{"formula": "Mo3Se2S2Te2", "sg": "Cm", "case": "at 4.5 GPa", "xc": "r²SCAN+rVV10", "remark": "doubtful", "CBM effective mass [m_0]": 0.57}
{"formula": "Gd2S3-type Y2O3", "sg": "Pnma", "case": "at 10 GPa", "xc": "HSE12", "calculated band gap E_g [eV]": 4.7, "expt.": "Y2O3 (Ia-3) at ambient pressure: band gap = 5.6 eV (approximate)"}
{"formula": "SiSe2", "sg": "Ibam", "case": "at 4 GPa", "xc": "TASK", "threshold energy for strong absorption (10 per micrometer) [eV]": 4.088, "reflectance (589 nm) [%]": 17.28, "refractive index n (λ = 589 nm)": 2.423, "589 nm extinction coefficient": 0.000, "refractive index n (λ = 193 nm)": 2.830, "193 nm extinction coefficient": 1.328}
{"formula": "MnHg3Se4", "sg": "P-43m", "case": "+0.5% biaxial strain in the (111) plane", "xc": "HSE06", "magnetic moment [μ_B/atom]": 0.6}
{"formula": "Ba2IrAl", "sg": "R3m", "xc": "LDA", "DOS near E_F (about ±0.2 eV) [states/eV per atom]": 0.919, "mean Fermi speed [10⁵ m/s]": 2.406}
{"formula": "BeZnTe2", "sg": "P-4m2", "case": "-0.75% biaxial strain in the (001) plane", "xc": "PBEsol", "a [Å]": 4.088, "unit cell dimension c [Å]": 5.921, "density [g/cm^3]": 5.531, "mean NN distance [Å]": 2.489, "shortest bond length from Be to its first coordination sphere [Å]": 2.452, "d_max from Be to its first coordination shell [Å]": 2.452}
{"formula": "Li8WSe3O16", "sg": "P2", "xc": "GW (G0W0@r²SCAN)", "calculated min. direct gap [eV]": 5.330, "50th-percentile optical transition energy [eV]": 12.50}
{"formula": "Rh2Co2PtAl5", "sg": "C2/m", "xc": "PET-OMat-S (machine-learned potential)", "min. optical phonon freq. at Γ (imag. as negative) [cm^-1]": 98.43}